Computed values

Crystal	Symmetry	Case	Theory	Average displacement of first-nearest-neighbor atoms away from the defect site [Å]	Maximum displacement of a host atom from its unrelaxed position [Å]
GaAl6P6As	R3m	neutral aluminum vacancy (site 3 of 6), 42 atoms per supercell	r2SCAN	0.023	0.031
La3Ga3Al	P-1	neutral lanthanum vacancy (next to 7 Ga and 4 La), 28 atoms per supercell	r2SCAN	-0.079	0.924